Simulation summary

AuNiZr (I4mm, #107); r²SCAN; average atomic basin volume of zirconium from Bader analysis 13.0 Å3; average atomic basin volume of nickel from Bader analysis 15.0 Å3; average atomic basin volume of gold from Bader analysis 21.6 Å3
Ca3Fe2O5Cl2 (I4/mmm); r2SCAN+U+rVV10; average atomic basin volume of calcium from Bader analysis 12.4 Å3; average atomic basin volume of iron from Bader analysis 7.5 Å3; average atomic basin volume of oxygen from Bader analysis 13.1 Å3; average atomic basin volume of chlorine from Bader analysis 26.5 Å3
Zn2Co3Ti2 (R-3m, #166); r²SCAN; average atomic basin volume of titanium from Bader analysis 9.9 Å3; average atomic basin volume of cobalt from Bader analysis 14.5 Å3; average atomic basin volume of zinc from Bader analysis 14.8 Å3
Sn2Au3Y2 (R-3m, #166); r²SCAN; average atomic basin volume of yttrium from Bader analysis 15.7 Å3; average atomic basin volume of gold from Bader analysis 26.2 Å3; average atomic basin volume of tin from Bader analysis 23.5 Å3